DFT results

At the r²SCANh level, BeHf4Zr2Cl12 [P-1, No. 2] shows a computed lowest direct bandgap of 1.74 eV and a theoretical density of 4.96 g/cm^3.

According to r²SCAN+rVV10, CsPt2GaSe6 [P2/m, No. 10] has a shear elastic modulus of 9 GPa and a modulus of elasticity in tension of 25 GPa.

According to DFT (r2SCAN), ScWN3 [I4/m, No. 87] has a magnetic moment of 0.00 μB/atom.

At the DFT (r2SCAN) level, CsSi27Sb3 [Cmmm, No. 65] shows a theoretical density of 2.93 g/cm^3, an energy relative to competing phases of 15 meV per atom and a crystal binding energy relative to isolated atoms of 4.36 eV/atom.

According to r²SCAN+rVV10, NaLu2AgO4 [P-3m1, No. 164] has a computed electronic band gap of 3.04 eV.

According to DFT (r2SCAN), the (10-10) surface plane of HoAl3 [P63/mmc, No. 194] has an electron work function of 3.39 eV.

According to DFT (r2SCAN), Zr10ON10 [P1, No. 1] has a formation energy per atom of -2.00 eV/atom.

According to r²SCAN+rVV10, CuBTe2 [I-42d, No. 122] has an incompressibility of 79 GPa.